Compound & System & Theory & Remark & Log10 of the uptake rate on TiN(100) over that on Si3N4 (150 °C) & Log10 of the uptake rate on TiN(100) over that on Si3N4 (250 °C) & Log10 of the uptake rate on TiN(100) over that on Si3N4 (350 °C) \\
\hline
bare TiN(100) compared with a-Si3N4 terminated by 4.3 NH2 and 4.3 NH groups per nm² & initial uptake of bis(ethylcyclopentadienyl)ruthenium after the inhibitor isopropanol (100 Pa; a layer with a one-molecule gap in each cell wherever it stays), p_precursor = 10 Pa & transition-state theory on rev-vdW-DF2//r2SCAN+rVV10 (no better than guessing on published processes) & this method missed its lab check on sticking probabilities; first steps on ideal surfaces, not a film's selectivity; one patch of a glass that a learned potential made; the slab has a lower form; this approach missed its lab check on selectivity; uptake on Si3N4 is rough; uptake on TiN(100) is rough & 1.2 & 1.1 & 1.0 \\